* Ca2Rh2Zn15 in R-3m: r²SCAN permittivity at 633 nm (ε1) -13, permittivity at 633 nm (ε2) 19
* LaCu4Al in Cmmm: r²SCAN permittivity at 633 nm (ε1) -9.8, permittivity at 633 nm (ε2) 9.1
* NbMnPd2 in P4/mmm: r²SCAN permittivity at 633 nm (ε1) 15, permittivity at 633 nm (ε2) 35
* CuCoS4 in P2/m: r²SCAN permittivity at 633 nm (ε1) 4.3, permittivity at 633 nm (ε2) 4.2
* YIrSb in Pnma: r²SCAN permittivity at 633 nm (ε1) 2.1, permittivity at 633 nm (ε2) 12
* Ba2Pd2Sb in C2/c: r²SCAN+rVV10 permittivity at 633 nm (ε1) 3.4, permittivity at 633 nm (ε2) 13
* SrLa2InN in P4/mmm: r²SCAN+rVV10 permittivity at 633 nm (ε1) 3.1, permittivity at 633 nm (ε2) 19
* Mg3TiNi2 in Fd-3m: r²SCAN permittivity at 633 nm (ε1) 3.0, permittivity at 633 nm (ε2) 27
* MgHf4S8 in C2/m: r²SCAN permittivity at 633 nm (ε1) 5.3, permittivity at 633 nm (ε2) 0.29
* Ni7Au2 in P-31m: r²SCAN permittivity at 633 nm (ε1) -15, permittivity at 633 nm (ε2) 18
* ScHf5P6 in C2/m: r²SCAN permittivity at 633 nm (ε1) 0.55, permittivity at 633 nm (ε2) 7.5
* Ti4Ta2Mo in P-1: r²SCAN permittivity at 633 nm (ε1) -3.3, permittivity at 633 nm (ε2) 20